Calculated properties

Li5IrO5 in C2/m was studied in HSE06, where its calculated Eg equals 0.00 eV.
Within HSE06, MgCuGe2O6 in C2/c is found to have a calculated Eg of 3.72 eV.
Within HSE06, CsTlSn2F6 (cesium thallium tin fluoride) in Amm2 is found to have a calculated Eg of 3.61 eV.
Mn3Ta2S8 in Pbam was studied in HSE06, where its calculated Eg equals 0.00 eV.